Simulation summary

zinc-blende gallium(III) phosphide (space group F-43m), point defect O_P, charge +1, C3v symmetry, local vibrational mode: the 2nd highest of 2 found about its light atoms, in a phonon gap / r²SCAN (remark: its lab check passed, but had no case like this) / isotopic shift in harmonic frequency when the defect's ¹⁶O is replaced by ¹⁸O: -9.5 cm⁻¹
copper (space group Fm-3m), freestanding (111) thin film (t = 3.1 nm), slab of 15 atomic layers, ordered O adlayer (9 atoms/nm²) on the top surface, 300 K, transport along [1-21] / r²SCAN (remark: not checked against measurements; magnetic here, unlike the bulk, perhaps spuriously; functionals differ widely on its moments) / G_ball/W (ΔEF = -0.2 eV): 36.1 G₀/nm / G_ball/W (ΔEF = -0.1 eV): 36.4 G₀/nm / G_ball/W (ΔEF = +0.1 eV): 36.1 G₀/nm / G_ball/W (ΔEF = +0.2 eV): 34.5 G₀/nm
W(CH3)6 (g) + 6 HCOOH (g) = W (s) + 12 CO (g) + 15 H2 (g) / optB88-vdW//rev-vdW-DF2 (remark: this method missed its lab check, putting depositions too far uphill) / reaction energy (electronic): 13.14 eV / reaction free energy at 200 °C with each gas at 1 bar: -2.80 eV / reaction free energy at 300 °C with each gas at 1 bar: -5.42 eV / reaction free energy at 400 °C with each gas at 1 bar: -8.06 eV
4H-silicon carbide, Cl_C–Ti_Si center, 4H polytype, charge +2, spin 1/2, on the quasi-cubic site of C and the quasi-cubic site of Si, about Cs symmetry, nucleus: C with 3 Si at 1.82 to 1.85 Å and 1 Ti at 2.03 Å, 2.03 Å from the atom with the most spin, mean of 2 alike / DD-PBE0 on HSE06 geometries / ¹³C Fermi contact term a: -7.82 MHz / dipolar part of the ¹³C hyperfine interaction, (A∥ − A_iso)/2: 2.68 MHz / N↑ − N↓ in the atom's Voronoi cell: 0.029 electrons
gallium zinc oxide (amorphous, 1 Ga per 1 Zn), H atom (neighbours Ga at 1.63 Å (which has 5 O), Zn at 2.19 Å (4 O); nearest O at 2.50 and 2.51 Å) at interstitial H (charge -1; as H on metal; nearest metals Ga at 1.6 Å, Zn at 2.2 Å, Ga at 2.5 Å, Zn at 2.9 Å and Zn at 3.0 Å) / HSE06 on r²SCAN geometries (remark: such values missed their lab check, which had only other elements; a learned potential made the glass; usually not the lowest form at this charge) / ²H NMR quadrupolar coupling parameter C_Q: 0.058 MHz / ηQ: 0.15
breaking of the Zr-O bond in a cluster model of ZrO2, Zr(OH)F2-OZr(OH)3, by aqueous H2O2 along a pathway that preserves the latter's O-O bond, plus 3 explicit H2O, etchant conc. 1 M, route beginning with attachment of the incoming group to the metal / r²SCAN-D4/SMD//B3LYP-D4 (remark: this method missed its lab check; in ωB97M-V/SMD it lies below a neighboring minimum, so is no barrier from that side; includes the metal's uptake of water; the metal may hold too few waters; forms with a further bridge, which can be much lower, were left out) / Gibbs free energy change from the isolated reactants to the second transition state (hydrogen transfer) at 25 °C: -97.9 kJ/mol
a-In–Ga–Zn–O with cation ratio In:Ga:Zn = 2:1:3, Zn atom (neighbours O at 1.96, 2.11, 2.15, 2.18 and 2.18 Å; nearest metal Ga at 2.84 Å; 2.64 Å from the defect) at interstitial H (charge +1; as a hydroxyl; nearest metals Zn at 2.4 Å, Ga at 2.4 Å, In at 2.4 Å, Zn at 2.6 Å and In at 2.7 Å) / HSE06 ΔSCF on r²SCAN geometries (remark: not checked against measurements; a learned potential made the glass; includes a lasting rearrangement of the glass; without the cell's charged background, about 0.2 eV higher per unit of positive charge) / Zn 2p BE shift vs. mean Zn BE of the defect-free film: 0.43 eV
a-SiO2 with a low mass density, reaction Si-O + NH3 → Si-NH2 + H-O of one molecule with one Si-O bond, single typical site: bond length 1.63 Å, Si under attack with 4 O neighbors, departing O with 2 Si neighbors and a bond angle of 127° / r²SCAN on r²SCAN+rVV10 geometries (remark: barely checked against measurements; the glass is a bond-switching model; other bonds change too; probably about 0.2 eV too low, to judge by coupled cluster on molecules; includes the molecule's move from another atom, where it may react more easily) / barrier to reaction from the molecule's energetically most favourable state beside the bond: 2.46 eV
α-Al2O3 (1-102) surface without adsorbates, etch step Cl2(g) → Cl (on 1 Al) + Cl (on 1 O) (Cl2 breaking its Cl-Cl bond), cell area 1.22 nm² / HSE06-D3(BJ)//r²SCAN+rVV10 (remark: not checked against measurements) / pre-reaction adsorption energy (negative = favorable): -0.69 eV / relative energy of the product (separated reactants = 0): -0.56 eV
o-hafnia (space group Pca21), N_O–Sc_Hf center, charge 0, at a 3-fold site of O, C1 symmetry, local vibrational mode: the only one, mainly a stretch of O-N / PBEsol at r²SCAN's lattice (remark: its lab check passed, but had no case like this; may lie within the host's longitudinal optical band) / harmonic wavenumber: 818 cm⁻¹
cubic zinc sulphide, Al_Zn–Al_Zn center, charge 0, atom: S with 2 Zn at 2.32 Å and 2 Al at 2.38 to 2.39 Å, 2.4 Å from the defect / PBEsol ΔSCF on r²SCAN geometries (remark: such values missed their lab check, which had only other elements) / ΔEB(S 2p) relative to the perfect crystal: -0.28 eV
polar orthorhombic (Pca21) HfO2 with Al on 6.25% of the cation sites and Mo on 3.12% of the cation sites, stress-free, one quasi-random Hf29Al2MoO64 cell, single domain, axis 1 the long one and 3 along the polarization as counted from fluorite / HSE (remark: not checked against measurements; uncertain, as one strain is very soft) / piezoelectric strain constant d33: -3.1 pm/V / piezoelectric strain constant d31: -12.0 pm/V / piezoelectric strain constant d32: -0.6 pm/V / piezoelectric strain constant d15: -13.8 pm/V / piezoelectric strain constant d24: 5.7 pm/V
hexagonal lanthana (space group P-3m1), Ge_La–Si_La center, charge 0, C1 but nearly Cs symmetry, local vibrational mode: the 3rd highest of 4 found about its light atoms, mainly a stretch of O-Si / r²SCAN (remark: its lab check passed, but had no case like this) / harmonic wavenumber: 817 cm⁻¹ / harmonic frequency with the defect's ²⁸Si replaced by ³⁰Si: 811 cm⁻¹ / harmonic wavenumber after ¹⁶O → ¹⁸O isotopic substitution of one oxygen atom 1.66 Å from the defect's silicon: 789 cm⁻¹
a-In–Ga–Zn–O with cation ratio In:Ga:Zn = 1:3:6, Zn atom (bonded to 4 O; 3.44 Å from the defect) at interstitial H (charge -1; as H on metal; nearest metals Zn at 1.7 Å, Zn at 1.9 Å, Zn at 2.0 Å, Zn at 3.1 Å and Zn at 3.4 Å) / r²SCAN (remark: not checked against measurements; a learned potential made the glass; usually not the lowest form at this charge; includes a lasting rearrangement of the glass; without the cell's charged background, about 0.2 eV higher per unit of positive charge; with the core hole its sign may differ) / initial-state chemical shift of the Zn 1s binding energy from its mean in the defect-free film: -0.30 eV / Zn 1s BE shift (initial state only, same atom, defective minus pristine): -0.17 eV
the reaction Ir(MeCp)(cod)* → Ir(cod)* + (MeCp)* on Ir(211) precovered with 7.7 O per nm², 1.82 nm² cell, cod: 1,5-cyclooctadiene / rev-vdW-DF2 (remark: this method missed its lab check on clean surfaces' barriers) / transition-state level on the energy profile, with the gas-phase reactant as zero: -2.08 eV
F⁻-induced Ge–O bond scission in the SiGe model cluster GeH2(SiH3)-OH in water, 3 additional explicit H₂O, etchant at 1 mol L⁻¹, associative reaction path / LC-ωPBE-D3(BJ)/SMD//B3LYP-D4 (remark: this method missed its lab check) / G(adduct intermediate) − G(separated reactants) at 25 °C: 50.6 kJ/mol / ΔG of the product complex vs. separated reactants (25 °C): 87.5 kJ/mol